{"compound": "AlIrRuTi", "space_group": "P4mm", "system": "neutral Ru-on-Ir antisite defect, 32-atom cell", "method": "DFT (PBE)", "theoretical ε(lowest unoccupied) − ε(highest occupied) [eV]": 0.000}